Task: estimate the r2SCAN meta-GGA result for an O atom (bonded to 2 In, 1 Ga and 1 Zn; to 2 In and 1 Ga without the defect; 2.60 Å from the defect) at interstitial H (charge -1; as H on metal; nearest metals Ga at 1.7 Å, Zn at 1.8 Å, Ga at 2.9 Å, Zn at 2.9 Å and Ga at 3.2 Å) in amorphous InGaZnO4 (remark: such values missed their lab check; a learned potential made the glass; usually not the lowest form at this charge).
Answer: ¹⁷O quadrupole coupling C_Q (eQV_zz/h) 3.25 MHz and asymmetry parameter of the nuclear quadrupole interaction 0.83